Simulation summary

At the DFT-PBE level, EuMn2Sb2 (space group P3m1) (at 6 GPa) (remark: doubtful: the average over energy may be far from the value at the Fermi level itself, and can even change the other way) shows a DOS near EF (about ±0.2 eV) of 0.875 states/eV per atom and a spin polarization P close to the Fermi level of 48.15 %.

At the MACE-MPA-0+D3(BJ) (machine-learned potential) level, InGa2AlO6 (space group R3) shows a GH of 90.07 GPa, an E_VRH of 234.1 GPa, an elastic modulus C11 of 351.9 GPa, an elastic modulus C12 of 156.7 GPa, an elastic modulus C13 of 113.4 GPa and an elastic modulus C33 of 295.2 GPa.

According to DFT-r2SCAN, TiSiC2 (space group P3m1) (+1% uniaxial strain along [0001]) has a mean atomic volume of 11.7 Å^3/atom.

According to DFT-PBE, MoMg2As2F (space group P-6m2) has a mean atomic volume of 19.0 Å^3/atom.

According to GFN1-xTB (tight binding), MoWS3Se (space group Cm) (-1.5% biaxial strain in the (100) plane) (remark: doubtful: it relaxed to a cell whose proportions differ from the given one's by over 8%) has a mh* (harmonic average over directions) of 0.928 m_0, an E_strained − E_unstrained of 5.181 meV per atom and a mean in-plane normal stress in the tension-positive convention of -3.240 GPa.

According to DFT-PBE, Cu2K3Rb3O2 (space group P-4m2) has a mean atomic volume of 33.3 Å^3/atom.

According to DFT (LDA), Al5ZrC6 (space group C2/m) (+3% shear strain between [010] and [001]) has a DOS near EF (about ±0.4 eV) of 0.521 states/eV per atom.

At the vdW-DF2 level, ScLiF4 (space group R-3m) (+1.5% shear strain between [0001] and [1-100]) shows an E_strained − E_unstrained of 0.294 meV per atom and a shear stress of 0.571 GPa.

According to MS2, ScGeSbTe4 (space group Cccm) has a computed energy gap of 0.00 eV.

According to CHGNet 0.3.0+D3(BJ) (machine-learned potential), Cd2AsCl (space group R3m) (+1.2% biaxial strain in the (0001) plane) (remark: doubtful: it relaxed to a cell whose proportions differ from the given one's by over 8%) has a mean atomic volume of 28.3 Å^3/atom.

According to PET-OMat-S (machine-learned potential), CoPtPdRu (space group Pmmm) has a formation enthalpy of 0.14 eV per atom.

At the DFT-PBE level, W2TeO9 (space group Cmmm) (remark: doubtful) shows a mh* (harmonic average over directions) of 1.727 m_0.

According to SevenNet-l3i5 (machine-learned potential), AgNi2Co3 (space group P-3m1) has a GH of 66.37 GPa, an E_VRH of 177.5 GPa, an elastic modulus C11 of 344.0 GPa, an elastic modulus C12 of 159.8 GPa, an elastic modulus C13 of 84.64 GPa and an elastic modulus C33 of 303.2 GPa.

According to DFT-PBEsol, CoAg2Cu (space group P2/m) (+0.8% biaxial strain in the (010) plane) (remark: doubtful) has a strain along the (010) plane normal of -0.652 %.

At the DFT-PBE level, MoZrS5 (space group Pm) shows a formation enthalpy of -0.58 eV per atom.

According to DFT-PBE, Cd2AsBr (space group P3m1) has a formation enthalpy of -0.41 eV per atom.